Simulation summary

At the DFT-PBEsol level, AgYF4 (P4/mmm) shows a mean electron effective mass of 0.55 m_e.
At the DFT-PBEsol level, Cd$_{2}$CoMn (P4/mmm, No. 123) shows a net magnetic moment of 1.2 μB/atom.